Compound & System & Functional & Remark & Result \\
\hline
CH$_3$N(CH$_3$)CHCH adsorbate on NiAl(100), Al-terminated & - & rev-vdW-DF2 & this method missed its lab check & reaction energy to form it from the gases CH$_4$, NH$_3$ and H$_2$ 2.23 eV \\
α-cristobalite SiO$_2$(101), 4.9 nm⁻² F, + 4.9 nm⁻² HF & recoil ejection of HF from the surface, kick along the outward normal to the group HF as a whole, which has no covalent bonds to the surface and whose F lies 1.21 Å below the highest atom, 1.63 nm² cell at 0 K, one trajectory after a recoil of 1.106 eV & r²SCAN molecular dynamics & may be off, as the trajectory didn't conserve energy well & out-of-plane translational kinetic energy of the HF group at time 16.3 fs 1.03 eV; out-of-plane translational kinetic energy of the HF group at time 32.8 fs 0.95 eV; out-of-plane translational kinetic energy of the HF group at time 49.3 fs 0.79 eV; out-of-plane translational kinetic energy of the HF group at time 68.8 fs 0.57 eV; out-of-plane translational kinetic energy of the HF group at time 92.8 fs 0.39 eV; out-of-plane translational kinetic energy of the HF group at time 119.8 fs 0.27 eV \\
thermal ALD of Mo$_2$N by sequential MoF$_6$, then H$_2$, then NH$_3$ exposures on Mo/N-terminated β-phase Mo$_2$N(001) & doses: 10 Pa for 2 s then 100 Pa for 10 s then 100 Pa for 10 s, with 5 s purges & a mean-field microkinetic model on optB88-vdW//rev-vdW-DF2 (worse than guessing on published processes) & this model missed its lab check; the model lacks some of a nitride's states, so a lack of growth may be false; saturation is unsure, as dense layers rebuild the surface; no growth of Mo2N; that may be false, as this functional puts deposition too far uphill & net per-cycle Mo growth at 400 °C 0.00 atoms/nm²; net per-cycle N growth at 400 °C 0.00 atoms/nm² \\
uncoated wurtzite-phase ZnO (10$\bar{1}$0) & ordered monolayer of the alcohol C12H26O (R-OH → RO* + H*, R = dodecyl, H* on a surface anion) & BEEF-vdW on rev-vdW-DF2 geometries & this kind of calculation missed its lab check; at one density or more, protons moved, so the layer isn't quite the equation's product & molecular areal density of lowest energy per molecule (candidates 2.98, 3.98 and 4.47) 3.98 molecules/nm² \\